Calculated properties

Hg₂As₃Cl (C2/c) by r2SCAN+rVV10 => energy separation ΔE to the next valence band 0.00 eV
AgInGe₂O₆ (C2/c) by DFT-r2SCAN => energy separation ΔE to the next valence band 0.05 eV
Y₃Ga₅SnO₁₄ (P321) by DFT-r2SCAN => energy separation ΔE to the next valence band 0.00 eV
RbTlPbO₃ (P2₁/m) by DFT-r2SCAN => energy separation ΔE to the next valence band 0.06 eV
Rb₂AgPSe₄ (P-1) by r2SCAN+rVV10 => energy separation ΔE to the next valence band 0.03 eV
CsIrS2 (R-3m) by DFT-r2SCAN => energy separation ΔE to the next valence band 0.56 eV
TlAg₃ZrTe₄ (P-43m) by r2SCAN+rVV10 => energy separation ΔE to the next valence band 0.00 eV
Sr₂InSbS₅ (Cmc2₁) by r2SCAN+rVV10 => energy separation ΔE to the next valence band 0.41 eV
Cs₄Rb₂Zn₂O₅ (Cm) by DFT-r2SCAN => energy separation ΔE to the next valence band 0.01 eV
Rb₃MgGe₂Br₉ (P-3m1) by r2SCAN+rVV10 => energy separation ΔE to the next valence band 0.89 eV
Cs₃Ca₂I₂Cl₅ (I4/mmm) by r2SCAN+rVV10 => energy separation ΔE to the next valence band 0.00 eV
Sr₃MgSb₂O₉ (P-3m1) by DFT-r2SCAN => energy separation ΔE to the next valence band 0.00 eV